Computed values

Q: What does HSE06 give for Mg3WN4 (Pmn21)?
A: The theoretical energy gap is 4.83 eV.

Task: estimate the HSE06 result for PdThSe2 (P3m1).
Answer: theoretical minimum direct band gap 1.69 eV and theoretical band-gap energy (incl. SOC) 1.48 eV

Task: estimate the r2SCAN result for a (100) slab of Co4Pt (I4/m).
Answer: γ_surf 2.29 J/m2

Task: estimate the r2SCAN result for BaSr2Sb2O8 (R-3m).
Answer: mean atomic volume 16.2 Å3/atom

Q: What does r2SCAN give for a (102) slab of Fe2Co (I4/mmm)?
A: The work function φ is 4.46 eV.

Task: estimate the r2SCAN result for Zr5Ir3 (P63/mcm).
Answer: B_0 168 GPa

Q: What does r2SCAN give for Sc2O3 (R-3c)?
A: The enthalpy of formation is -3.83 eV/atom.
In the lab, Sc2O3 (Ia-3) shows a formation enthalpy of -1918.8 kJ/mol (298 K).

Task: estimate the r2SCAN+U result for BaFeTeO6 (P312).
Answer: G-modulus 39 GPa and Young's modulus 104 GPa